We ran r²SCAN with HSE06 band edges on Mo deposited on ZnTe(001) (remark: this method failed a lab check: a barrier's change between two contacts on one III–V crystal; this method failed a lab check: a barrier's change between two nitrides or other such compounds on Si or Ge) and found that its electron barrier height is 1.41 eV and its hole barrier height is 0.545 eV.